Crystal	Symmetry	Functional	Density of electronic states at ε_F [per eV per atom]
rhombohedral Eu6IO12	No. 148	DFT (r2SCAN)	0.56
CaRu2Al9	P6/mmm	DFT (r2SCAN)	0.23
cubic AgZn4In	No. 216	DFT (r2SCAN)	0.22
orthorhombic Y4InS2	No. 63	r2SCAN+rVV10	0.61
monoclinic Ca4In3Ge4	No. 12	DFT (r2SCAN)	0.26
orthorhombic V3InC	No. 63	DFT (r2SCAN)	0.34
monoclinic Sc2CrSi2	No. 12	DFT (r2SCAN)	0.49
orthorhombic YTaIr	No. 74	DFT (r2SCAN)	0.66
Ba2MgAu	Amm2	DFT (r2SCAN)	0.75
tetragonal YNiRuP2	No. 119	DFT (r2SCAN)	0.54
monoclinic SrCoZn11	No. 12	DFT (r2SCAN)	0.31
orthorhombic Sc3CoC4	No. 71	DFT (r2SCAN)	0.26